{"formula": "BiCuIn2Sn", "sg": "P3m1, #156", "xc": "HSE06", "formation energy [eV per atom]": 0.09}
{"formula": "NbCu2", "sg": "I4/mmm", "xc": "HSE06", "formation energy [eV per atom]": 0.13}
{"formula": "Ca4Cu3AuGa2", "sg": "Cm", "xc": "r²SCAN", "formation energy [eV per atom]": -0.42}
{"formula": "Zn3SSe2", "sg": "I-4m2", "xc": "HSE06", "formation energy [eV per atom]": -0.90}
{"formula": "Zr2PdSb3", "sg": "P-4m2", "xc": "r²SCAN", "formation energy [eV per atom]": -0.67}
{"formula": "LaNi2As2", "sg": "P-3m1", "xc": "HSE06", "formation energy [eV per atom]": -0.79}
{"formula": "MgPd3Ti2", "sg": "P4/mmm, #123", "xc": "r²SCAN", "formation energy [eV per atom]": -0.59}
{"formula": "LuInN2", "sg": "I41/amd", "xc": "LAK", "remark": "doubtful: it includes the strain energy of another functional's geometry", "formation energy [eV per atom]": -0.95}
{"formula": "Al3Cl4InO4", "sg": "Fmm2, #42", "xc": "r2SCAN+D3(BJ)", "formation energy [eV per atom]": -2.39}
{"formula": "AlInSe2", "sg": "P-1, #2", "xc": "HSE06", "formation energy [eV per atom]": -0.78}
{"formula": "SSeTe2Zr2", "sg": "R3m, #160", "xc": "HSE06", "remark": "doubtful: it includes the strain energy of another functional's geometry", "formation energy [eV per atom]": -1.21}
{"formula": "Si3Sn", "sg": "Pm-3m, #221", "xc": "TPSS", "formation energy [eV per atom]": 0.57}